Simulation summary

rhombohedral Bi2Te3 (bismuth telluride) (space group R-3m), -1.2% biaxial strain in the (0001) plane by PBE+D3(BJ) -> energy relative to the unstrained structure 1.923 meV atom⁻¹, mean in-plane stress σ_∥ (positive = tensile) -0.780 GPa
tetragonal LiOH (lithium hydroxide) (space group P4/nmm), +1.5% uniaxial strain along [100], other dimensions held by MACE-MPA-0+D3(BJ) (machine-learned potential) -> energy relative to the unstrained structure 0.457 meV atom⁻¹, uniaxial stress (tension positive) 1.096 GPa